First-principles data

formula  space group  system  theory  result
LuPtAl  Pnma  -  r2SCAN meta-GGA  width of hyperbolic range 0.00 eV; mean interband ε2 from 800 to 2500 nm 37
Tl3MnIn3Br8  R-3m, #166  -  r2SCAN+U+rVV10  mean Bader basin volume (Tl) 32.9 Å³; mean Bader basin volume (Mn) 12.7 Å³; mean Bader basin volume (In) 31.8 Å³; mean Bader basin volume (Br) 37.6 Å³
ZrRu3B2  P6/mmm, #191  -  r2SCAN meta-GGA  absorption of a small sphere in water (400 to 700 nm) 12 μm²/μm³; absorption of a small sphere in water (700 to 1350 nm) 5.8 μm²/μm³
NaSr2CeS4  P2/m, #10  -  r2SCAN+rVV10 shifted to the HSE06 gap  refractive index at long wavelengths 2.02; electronic permittivity 4.10; refractive index at 589 nm 2.08; birefringence at long wavelengths 0.061; birefringence at 589 nm 0.070; onset of direct absorption at 1 per μm 4.38 eV
Ba3In4Sn4  Immm, #71  -  r2SCAN meta-GGA  permittivity at 633 nm (ε1) -2.2; permittivity at 633 nm (ε2) 22
Y3ZrO6  R-3, #148  -  r2SCAN shifted to the HSE06 gap  onset of direct absorption at 10 per μm 1.10 eV; efficiency of an ideal solar cell 0.5 μm thick by direct absorption 7.5 %
Ca2Pt2ZnSn3  Cm, #8  -  r2SCAN meta-GGA  shear modulus 37.2 GPa; Young's modulus 95.4 GPa; Poisson ratio 0.28; density 8.51 g/cm³; hydrostatic bulk modulus 70.2 GPa; universal anisotropy index 1.0
BaZn2Si2O7  Cmcm, #63  -  r2SCAN meta-GGA  gap slope with pressure 24.4 meV/GPa; calculated gap slope with log volume -2.19 eV; calculated least direct gap slope with log volume -2.85 eV; hydrostatic bulk modulus 89.8 GPa
La4IrTe2Se  P2/m, #10  -  r2SCAN+rVV10  reflectance (450 nm) 36 %; reflectance (550 nm) 29 %; reflectance (633 nm) 24 %; reflectance (650 nm) 24 %
Ti2IrGa  F-43m  -  r2SCAN meta-GGA  states at the Fermi level 0.47 per eV per atom
Mn5(SO4)(OH)8  P-1, #2  -  HSE06 hybrid DFT  sizes of the largest moments within atomic spheres (Mn) 4.27 μB
Ta2WCu  P4/mmm, #123  -  r2SCAN meta-GGA  mean Bader charge (Ta) 0.80 e; mean Bader charge (W) -0.77 e; mean Bader charge (Cu) -0.83 e
ScNi2Sn  P6_3/mmc, #194  tin-119 Mössbauer spectra  r2SCAN meta-GGA  isomer shift against CaSnO3 or SnO2 (Sn) 1.54 mm/s; quadrupole splitting (Sn) -1.65 mm/s; field gradient Vzz (Sn) 19.9 ×10²¹ V/m²; field gradient's asymmetry (Sn) 0.00
ScPd9Au2  P4/mmm, #123  -  r2SCAN meta-GGA  formation energy -0.34 eV/atom
C7H16ClNO4  P2_1, #4  -  r2SCAN+rVV10 shifted to the HSE06 gap  onset of direct absorption at 1 per μm 7.41 eV; calculated onset above band gap 0.16 eV; onset of direct absorption at 10 per μm 8.03 eV; direct absorption at 589 nm 0.00 per μm; efficiency of an ideal solar cell 0.5 μm thick by direct absorption 0.0 %
Sc6Ge2SbS3  C2/m, #12  -  r2SCAN meta-GGA  resistivity times mean free path along worst axis 37.0 ×10⁻¹⁶ Ω m²